Task: estimate the optB86b-vdW result for Pb2F2ClBr (space group P4mm) (+1.5% uniaxial strain along [100]).
Answer: hole eff. mass (directional harmonic avg.) 1.263 mₑ

Q: What does PBE give for Ga5PAs4 (space group I-4)?
A: The hole eff. mass (directional harmonic avg.) is 0.071 mₑ.

Task: estimate the GLLB-SC result for Ga3P2As (space group P3m1) (+4.5% [11-20]/[0001] shear strain).
Answer: hole eff. mass (directional harmonic avg.) 0.215 mₑ

Task: estimate the rev-vdW-DF2 result for Ge4STe3 (space group Pm) (+4.5% biaxial strain in the (010) plane) (remark: doubtful: the gap is so narrow that the bands may be inverted).
Answer: hole eff. mass (directional harmonic avg.) 0.186 mₑ

Q: What does PBE+D3(BJ) give for AsTaF8 (space group Cmmm) (constrained to the SbTaF8 lattice) (remark: doubtful)?
A: The hole eff. mass (directional harmonic avg.) is 3.075 mₑ.

Q: What does PBEsol give for InAuS3 (space group Cc) (-0.75% biaxial strain in the (001) plane) (remark: doubtful)?
A: The hole eff. mass (directional harmonic avg.) is 1.445 mₑ.

Q: What does vdW-DF give for Ta2O5 (ditantalum pentoxide) (space group Pmmn)?
A: The hole eff. mass (directional harmonic avg.) is 2.224 mₑ.

Q: What does PBE give for a sheet of Sc2Se2Te (in-plane strain: -0.75%, biaxial)?
A: The hole eff. mass (directional harmonic avg.) is 0.267 mₑ, the strain-induced change in total energy is 1.019 meV per atom and the average in-plane stress σ2D (+ tensile, − compressive) is -0.748 N/m.

Task: estimate the PBE+D4 result for GaAlAs2 (space group P3m1) (at 1.5 GPa).
Answer: hole eff. mass (directional harmonic avg.) 0.155 mₑ

Q: What does PBEsol give for Na3Li3CdBr8 (space group C2/m) ((100) plane strained biaxially by +1.5%) (remark: doubtful)?
A: The hole eff. mass (directional harmonic avg.) is 1.419 mₑ.

Task: estimate the PBE result for wurtzite carborundum ((0001) plane strained biaxially by +1.5%).
Answer: hole eff. mass (directional harmonic avg.) 0.592 mₑ, strain-induced change in total energy 8.263 meV per atom and average of the two in-plane principal stresses (tension taken as positive) 8.186 GPa
As measured, unstrained SiC (phase not stated) has a hole mass of 1 m_e.

Q: What does r2SCAN give for LiBS2 (lithium metathioborate) (space group P3m1) (uniaxial strain ∥ [0001]: -1%)?
A: The hole eff. mass (directional harmonic avg.) is 0.906 mₑ.

Q: What does LDA give for InGa3Se3S (space group P3m1) (at 3 GPa)?
A: The hole eff. mass (directional harmonic avg.) is 0.151 mₑ.

Task: estimate the PBEsol result for HfSn3O8 (space group Pmmm) (at 1.5 GPa).
Answer: hole eff. mass (directional harmonic avg.) 0.970 mₑ

Task: estimate the vdW-DF-cx result for Sc2Ge2Te5 (space group P-3m1).
Answer: hole eff. mass (directional harmonic avg.) 0.761 mₑ

Task: estimate the PBE result for Pb2SrF6 (space group I4/mmm).
Answer: hole eff. mass (directional harmonic avg.) 5.243 mₑ

Q: What does optB88-vdW give for Pb4Sn2Sb2O13 (space group Imm2)?
A: The hole eff. mass (directional harmonic avg.) is 3.468 mₑ.

Q: What does PBE give for Al6As5Sb (space group P3m1) ((0001) plane strained biaxially by -0.5%)?
A: The hole eff. mass (directional harmonic avg.) is 0.272 mₑ, the strain-induced change in total energy is 0.564 meV per atom and the average of the two in-plane principal stresses (tension taken as positive) is -0.713 GPa.

Q: What does LDA give for LuAlO3 (lutetium orthoaluminate) (space group R-3) (constrained to the ScAlO3 lattice) (remark: doubtful)?
A: The hole eff. mass (directional harmonic avg.) is 1.444 mₑ.

Task: estimate the PW91 result for LaYO3 (lanthanum yttriate) (space group P3m1) (remark: doubtful).
Answer: hole eff. mass (directional harmonic avg.) 1.235 mₑ

Q: What does PBEsol give for BaHfS3 (space group P4mm) (on the lattice of SrHfS3)?
A: The hole eff. mass (directional harmonic avg.) is 0.570 mₑ.

Q: What does PBEsol give for Cd6Se5Te (space group Cm) (ε_biax = +1.6% in the (100) plane, all other strains zero)?
A: The hole eff. mass (directional harmonic avg.) is 0.183 mₑ.

Task: estimate the PBEsol+D3(BJ) result for MgZnO2 (space group R3m) ((10-10) plane strained biaxially by -2.25%) (remark: doubtful).
Answer: hole eff. mass (directional harmonic avg.) 0.717 mₑ

Q: What does PBEsol give for Ge3SiO8 (space group C2/m) (+2.25% shear strain between [100] and [010])?
A: The hole eff. mass (directional harmonic avg.) is 1.281 mₑ, the strain-induced change in total energy is 2.278 meV per atom and the shearing stress (τ) is 3.620 GPa.

Q: What does MS2 give for Ge2N2O (space group Cmc2_1)?
A: The hole eff. mass (directional harmonic avg.) is 1.406 mₑ.

Q: What does PBE give for clinopyroxene magnesium metagermanate (4.5 GPa)?
A: The hole eff. mass (directional harmonic avg.) is 2.038 mₑ.

Q: What does PBEsol+U give for HfSiO4 (hafnium(IV) silicate) (space group I4_1md)?
A: The hole eff. mass (directional harmonic avg.) is 1.758 mₑ.

Task: estimate the PW91 result for MgAl2ZrO6 (space group Imm2).
Answer: hole eff. mass (directional harmonic avg.) 1.285 mₑ

Task: estimate the r2SCAN result for MgCd3S2Se2 (space group Cm) (ε_biax = -3% in the (001) plane, all other strains zero).
Answer: hole eff. mass (directional harmonic avg.) 0.357 mₑ

Q: What does PBEsol give for ilmenite-type magnesium metastannate (space group R-3) ((0001) plane strained biaxially by -1%)?
A: The hole eff. mass (directional harmonic avg.) is 1.727 mₑ, the strain-induced change in total energy is 2.735 meV per atom and the average of the two in-plane principal stresses (tension taken as positive) is -3.613 GPa.

Task: estimate the PBE result for chromium(III) vanadate-III (uniaxial [001] strain of -1.5%, laterally clamped) (remark: doubtful).
Answer: hole eff. mass (directional harmonic avg.) 1.865 mₑ

Task: estimate the BLYP result for beta-trigermanium tetranitride (space group P6_3/m) ((0001) plane strained biaxially by +1%) (remark: doubtful).
Answer: hole eff. mass (directional harmonic avg.) 4.481 mₑ